DFT results

Au2ClF3 (C2) (C2 order with 38% unlike pairs) was studied in mBEEF (remark: doubtful: it includes the strain energy of another functional's geometry), where its energy relative to the C2 order with 50% unlike pairs equals -19.17 meV/atom.
Within HSE06 hybrid DFT, monoclinic Hg2Ge2PAs3 (C2) (C2-type order, 42% pairs of dissimilar atoms) (remark: doubtful: it includes the strain energy of another functional's geometry) is found to have an energy relative to the C2 order with 50% unlike pairs of 3.168 meV/atom.
monoclinic Cu2B2SSe3 (Pc) was studied in MS0 (remark: doubtful: it includes the strain energy of another functional's geometry), where its energy relative to the C2 order with 50% unlike pairs equals 4.299 meV/atom.
monoclinic Ag2B2SSe3 (C2) (C2-type order, 33% pairs of dissimilar atoms) was studied in HSE06 hybrid DFT, where its energy relative to the C2 order with 50% unlike pairs equals 3.382 meV/atom.